Calculated properties

initially pristine α-Al2O3(1-102) after substitution of 2 F for each of 0.8 O atoms per nm², A = 1.22 nm² per surface cell
functional: r2SCAN+rVV10
remark: from a provisional projection
F-Al ICOHP (avg.), added F attached to 3 Al: -3.48 eV
mean F-Al bond order (ICOBI) for added F bonded to 3 Al: 0.26